According to r²SCAN, the cobalt titanium tungsten nitride CoTi2WN5 (Pm) (nonmagnetic calculation) has a heat of formation of -0.91 eV per atom.
At the r²SCAN level, the lutetium ruthenium oxide Lu2RuO6 (P2/c) shows a heat of formation of -2.57 eV per atom.